Al$_{6}$Pt$_{4}$RhRu in I4/mmm by DFT (PBEsol) (remark: doubtful: the cell and its end members may not have kept one structure) -> formation energy referenced to the P4/mmm phases of RhPt$_{2}$Al$_{3}$ and RuPt$_{2}$Al$_{3}$ 0.921 meV atom⁻¹